DFT results

GGA-PBEsol gives a (110) film of Zn2CuTa (approx. thickness 8 Å, Co instead of the outermost Cu) a WF of 4.36 eV.
GGA-PBEsol predicts that the (11-20) surface of SrLaCu2Sb2 [P-3m1] (8.8 Å film) has a WF of 3.33 eV.
r²SCAN predicts that the Sn2Pd4La(1 0 1) surface [I4/mcm, No. 140] (slab thickness = 8.8 Å) has a WF of 4.01 eV.
TM gives the In2Ni2Ca(0 1 0) surface [C2/m, No. 12] (slab thickness = 11.9 Å) a WF of 3.78 eV.
GGA-PBEsol predicts that the Sn2Ta(1 0 1) surface [I4/mcm, No. 140] (slab thickness = 4.3 Å) (remark: doubtful: the cells may differ in a second way, such as a distortion that only some of them made, so their differences needn't come from the stated change) has a WF of 4.39 eV.
r²SCAN predicts that the Al8Au(0 0 1) surface [I4/mmm, No. 139] (slab thickness = 8.0 Å) has a WF of 4.49 eV.
HSE12s predicts that the Fe2LuSi2(1 0 0) surface [I4/mmm, No. 139] (slab thickness = 3.9 Å) (remark: doubtful) has a WF of 4.45 eV.
rMS-RPBEl gives the ordered NbAs0.5P0.5(0 1 0) surface [Imm2, No. 44] (slab thickness = 10.2 Å) a WF of 4.44 eV.
HSE gives a neutral Hf vacancy (next to 3 Se and 3 Te) in a sheet of Hf2PtSe3Te3 (27-atom cell) (remark: doubtful) a WF of 5.81 eV.
MS-B86bl predicts that the BiNiTe(1 0 0) surface [Pmn21, No. 31] (slab thickness = 11.9 Å) has a WF of 4.41 eV.
rMS-RPBEl predicts that the Ga2Sc2La(1 0 0) surface [I4/mmm, No. 139] (slab thickness = 6.6 Å) has a WF of 2.98 eV.
r²SCAN+SOC predicts that the (110) surface of MgCu2In [Fm-3m] (8.9 Å film) (remark: doubtful) has a WF of 4.11 eV.